Simulation summary

According to r2SCAN+rVV10, orthorhombic zirconium ruthenium phosphide has a shear modulus of 119 GPa and a Young's modulus of 303 GPa.
According to r2SCAN+U, CuAs2O6 (C2/m, No. 12) has a shear modulus of 46 GPa and a Young's modulus of 126 GPa.
At the r²SCAN level, CoTh2N3 (Immm) shows a shear modulus of 105 GPa and a Young's modulus of 270 GPa.
At the r²SCAN level, the barium tantalum nitride Ba2TaN3 (C2/c, No. 15) shows a shear modulus of 31 GPa and a Young's modulus of 81 GPa.
According to r²SCAN, the cerium cobalt silicide CeCoSi (P4/nmm, No. 129) has a shear modulus of 41 GPa and a Young's modulus of 103 GPa.
According to r²SCAN, the Ca-Mg-Au compound CaMgAu5 (I-4m2, No. 119) has a shear modulus of 24 GPa and a Young's modulus of 67 GPa.
According to r²SCAN, the Mg-Hf-Cu compound MgHfCu4 (F-43m, No. 216) has a shear modulus of 66 GPa and a Young's modulus of 170 GPa.
At the r2SCAN+rVV10 level, Y2NiBi4 (P-4m2) shows a shear modulus of 31 GPa and a Young's modulus of 82 GPa.